r²SCAN+rVV10 gives the etch step (*N)3SiF + HF(g) → (*N)2SiF2 + *NH (HF breaking the Si-N back bond, with a neighbouring group of the surface as the proton's relay) on Si3N4 (amorphous, surface NH2: 4.3 nm⁻², surface NH: 4.3 nm⁻²) (Si site with initial bond lengths Si-F 1.60 Å and Si-N 1.73, 1.76, 1.78 Å, breaking the 1.78 Å bond, 1.16 nm² cell) (remark: its edge-sharing tetrahedra may be unusually reactive; one patch of a glass that a learned potential made; one site of one small amorphous model; the surface is metastable, as it has a lower form) a zero-point correction to the reaction energy (from the separated reactants to the product) of 0.13 eV.
r²SCAN+rVV10 gives the etch step (*Si)2(*SiBr)SiBr + F(g) → (*Si)2SiBrF + *SiBr• (F• breaking the Si-Si dimer bond) on Si(100)-(2×1) passivated with one Br per dimer atom (two per dimer) (surface unit cell of 1.18 nm²) (remark: other bonds change too) a zero-point correction to the reaction energy (from the separated reactants to the product) of 0.06 eV.
r²SCAN+rVV10 gives the reaction W-O + HCl → W-Cl + H-O of one molecule with one W-O bond in WO3 in non-crystalline form (at one 1.7 Å bond picked for a low transition state, with the attacked W bonded to 4 O, and the leaving O to 1 W) (remark: a learned potential made the glass; other bonds change too; its cells are open ones, with large voids; the molecule splits at another bond first; the attacked bond doesn't fully break) a zero-point correction to the reaction energy (from the free gas and the empty glass) of 0.13 eV.